DFT results

| compound | symmetry | method | average volume per atom [A^3/atom] |
|---|---|---|---|
| F4Te | P212121 | r2SCAN+rVV10 | 15 |
| Ca2In3Y2 | R-3m | DFT (r2SCAN) | 30 |
| FeSeS | P21/c | DFT (r2SCAN) | 15 |
| As3GeSe4Y8 | R-3m | DFT (r2SCAN) | 25 |
| Au2Br6Mn | C2/c | r2SCAN+U+rVV10 | 28 |
| Pd3Sn5Y2 | Cmc21 | DFT (r2SCAN) | 22 |
| CaSr10 | C2/m | DFT (r2SCAN) | 56 |
| YZr2Zn9 | R-3m | DFT (r2SCAN) | 17 |
| FeRuS2 | P-4m2 | r2SCAN+rVV10 | 17 |
| Ba2Ga7Ir | P-4m2 | DFT (r2SCAN) | 22 |
| CuSe2Y | P2/m | DFT (r2SCAN) | 23 |
| Ge3S12Y4 | R3c | DFT (r2SCAN) | 22 |